Task: estimate the r²SCAN result for monoclinic Pb2OSe (No. 15).
Answer: E_form -0.9 eV/atom

Q: What does r²SCAN give for Zr3Zn3C (Fd-3m)?
A: The E_form is -0.6 eV/atom.

Task: estimate the r²SCAN result for orthorhombic ordered Sn0.5Ge0.5O2 (No. 65).
Answer: E_form -1.8 eV/atom

Q: What does r2SCAN+rVV10 give for rhombohedral GeSb3S6 (No. 146)?
A: The E_form is -0.2 eV/atom.

Q: What does r2SCAN+rVV10 give for monoclinic In4SbS8 (No. 8)?
A: The E_form is -0.5 eV/atom.

Task: estimate the r²SCAN result for Y3P2Te (P-3m1).
Answer: E_form -1.8 eV/atom

Task: estimate the r²SCAN result for tetragonal Mo2ScO6 (No. 136) (NSP calculation).
Answer: E_form -2.5 eV/atom

Q: What does r2SCANh give for tetragonal Ti4Ca3RaO12 (No. 123)?
A: The E_form is -3.4 eV/atom.